Calculated properties

Calculations on hexagonal HfMn2 (#194) with r2SCAN yield a density of 10.07 g/cm³, an E_hull (compound itself excluded from the hull) of -81 meV/atom, an atomisation energy per atom of 4.49 eV/atom and a total density of states (TDOS) at EF of 0.49 per eV per atom.